Computed values

We ran DFT (LDA) on CdZnSn2O6 (R3) and found that its electron effective mass is 0.16 electron masses.